{"compound": "an isolated pair of neutral Al atoms", "system": "lowest electronic state found, spin-unrestricted", "method": "scalar-relativistic MP2", "remark": "unlike r2SCAN's", "net number of unpaired spins at a separation of 0.15 Å": 0.00}
{"compound": "monoclinic HfO2", "space_group": "P21/c", "system": "interstitial O, charge -1, spin 1/2, about C1 symmetry, nucleus: Hf with 8 O at 2.05 to 2.32 Å, 2.18 Å from the atom with the most spin", "method": "DD-PBE0 on HSE06 geometries", "remark": "this charge is never the stable one", "local spin population from Voronoi analysis [electrons]": -0.012}
{"compound": "CaZn11", "space_group": "I41/amd", "system": "r2SCAN structure", "method": "HSE06 + Boltzmann transport with a constant mean free path", "remark": "the same calculation in r2SCAN missed its lab check; the mean Hall coefficient's sign depends on the scattering that is assumed", "weak-field ordinary Hall coefficient at 295 K with the magnetic field along the a axis [×10⁻¹⁰ m³/C]": 2.79, "weak-field ordinary Hall constant at 295 K for a c-axis field (positive if hole-like) [×10⁻¹⁰ m³/C]": 2.82, "ordinary Hall coefficient R0 in the weak-field limit at 295 K, averaged over directions (negative for electron-like carriers) [×10⁻¹⁰ m³/C]": 2.80}
{"compound": "zinc-blende GaP", "space_group": "F-43m", "system": "interstitial Cu, charge +1, no free-carrier scattering", "method": "PBEsol (partly with r²SCAN force constants) + T-matrix and Boltzmann transport", "remark": "the same calculation in r2SCAN missed its lab check on dopants that give free carriers; the defect's scattering is probably a little low; may not be converged in the phonon mesh", "defect concentration for a 10% reduction in lattice thermal conductivity at room temperature [per cm³]": 1.1e+18, "defect concentration for a 50% reduction in lattice thermal conductivity at room temperature [per cm³]": 3.2e+19}
{"compound": "anatase TiO2 with 1 Be for Ti and 1 interstitial Be in 8 formula units", "system": "lowest arrangement found, stress-free, space group P1", "method": "r²SCAN+rVV10", "remark": "not checked against measurements", "length of the shortest cell axis [Å]": 3.768, "intermediate unit-cell dimension [Å]": 3.799, "lattice constant along the longest crystallographic axis [Å]": 9.493, "cell volume per formula unit [Å3]": 33.97, "maximum atomic displacement from ideal positions [Å]": 0.83}
{"compound": "the aqueous cleavage of the Si-N bond of Si(OH)3-NHBH2 (a cluster model of SiBN) by water (helped by H3PO4)", "system": "3 further explicit waters, etchant at 1 mol/L, direct path with no adduct", "method": "LC-ωPBE-D3(BJ)/SMD//B3LYP-D4", "remark": "this method missed its lab check; the change with temperature is unreliable; ωB97M-V's Si-N barriers are far below those from measured etch rates", "per-bond log10 TST rate (rate in s⁻¹) for 1 M etchant at T = 80 °C": -2.8, "per-bond log10 TST rate (rate in s⁻¹) for 1 M etchant at T = 160 °C": -1.7}
{"compound": "two-atom system of uncharged Cd and Tl in free space", "system": "ΔE = E_pair − ΣE_atom, lowest electronic state identified", "method": "scalar-relativistic ωB97M-V", "remark": "not checked against measurements", "energy relative to the separated atoms at R = 0.4 Å [eV]": 8534.0, "energy relative to the separated atoms at R = 0.45 Å [eV]": 5963.5, "energy relative to the separated atoms at R = 0.5 Å [eV]": 4312.3, "energy relative to the separated atoms at R = 0.6 Å [eV]": 2419.5, "energy relative to the separated atoms at R = 0.7 Å [eV]": 1402.8, "energy relative to the separated atoms at R = 0.8 Å [eV]": 835.8}
{"compound": "clean tungsten (110) surface", "system": "reaction HfCp(NMe2)3 → Hf(C5H5)(NMe2)2* + NMe2* (HfCp(NMe2)3 = (cyclopentadienyl)tris(dimethylamido)hafnium) at a full inhibitor layer of isopropanol (bound by iPrOH → C3H7O* + ½ H2; 4.0 per nm²), 1.48 nm² surface unit cell", "method": "r²SCAN+rVV10", "TS bond length of the reacting Hf–N pair [Å]": 2.93, "TS bond length of the reacting N–W pair [Å]": 2.44}